HSE06 hybrid DFT predicts that orthorhombic Fe₄PtNi(110) in Pmmm (slab thickness = 6.2 Å) has a work function φ of 4.72 eV.
GGA-PBEsol predicts that the (10-11) surface of Mo6Cr7 in R-3m (8.2 Å film) has a work function φ of 4.35 eV.
DFT-LDA predicts that a (100) slab of La₂NBi (thickness ~7 Å, Y replacing the outermost La atoms) has a work function φ of 3.37 eV.
GGA-PBEsol gives a (001) film of LiYbO2 (about 7 Å thick, with Fe for the outermost Yb) a work function φ of 4.83 eV.
HSE06 hybrid DFT gives the (0001) surface of VRu3 in P63/mmc (6.3 Å film) a work function φ of 4.54 eV.
GGA-PBEsol predicts that trigonal Hf₂Ni₄ZnIn(101̄0) in P3̄m1 (slab thickness = 7.2 Å) has a work function φ of 4.07 eV.
GGA-PBEsol gives hexagonal Sc₃Pd₂Al₃Si(101̄0) in P6̄2m (slab thickness = 6.1 Å) a work function φ of 3.64 eV.
MS-PBEl predicts that tetragonal Ba₃Mg₂(110) in P4/mmm (slab thickness = 9.1 Å) has a work function φ of 2.34 eV.